At the RPA+ on HSE06's orbitals level, Si diffusing interstitially in bulk 2H-WSe<sub>2</sub> (q = +2) (remark: The program warned of gap_may_close; this method missed its lab check) shows a migration barrier (within the (0 0 1) plane) of 1.14 eV.
According to DFT-r2SCAN, a dilute Al solute in hexagonal Mg<sub>5</sub>Pd<sub>2</sub> (space group P6<sub>3</sub>/mmc) (remark: it replaces Mg; with a chemical potential of -0.11 eV for the replaced atom) has a heat of solution from its element of -0.81 eV.
At the r2SCAN with HSE06 band edges level, V<sub>Sc</sub> in trigonal Sc<sub>4</sub>In<sub>2</sub>O<sub>9</sub> (space group P-3c1) (4d (1/3, 2/3, z) with z = 0.31, growth limit where the defect's ΔH<sub>f</sub> is lowest) shows a formation energy with Fermi level in mid gap of 2.31 eV.
According to DFT-r2SCAN, a monoclinic Ag<sub>3</sub>BiSe<sub>4</sub>(100) slab (space group C2/m) (Se-terminated, with 2 Ag beneath) has a work function of 5.49 eV.
At the DFT-r2SCAN level, a monoclinic NiPt<sub>3</sub>B<sub>2</sub>(010) slab (space group C2/m) (NiPt<sub>3</sub>B<sub>2</sub>-terminated, with NiPt<sub>3</sub>B<sub>2</sub> beneath) shows a tensile surface stress averaged over directions of 2.2 N/m.
At the r2SCAN with HSE06 band edges level, Dy<sub>Zn</sub> in α-ZnP<sub>2</sub>O<sub>6</sub> (remark: 4f levels left out) shows a transition level above valence band (+1/-1) of 5.22 eV and a transition level below conduction band (+1/-1) of 1.86 eV.
According to DFT-r2SCAN, V<sub>Al</sub><sup>×</sup> in cubic ordered In<sub>0.75</sub>Al<sub>0.25</sub>P (space group P-43m) (Al-rich conditions) has a unrelaxed formation energy of 5.71 eV.
According to DFT-HSE06, a nearest-neighbor C<sub>N</sub>–Be<sub>Al</sub> pair in AlN (remark: Be_Al–C_N(+4) may not be converged) has a transition level above valence band (+4/0) of 1.05 eV and a transition level below conduction band (+4/0) of 4.55 eV.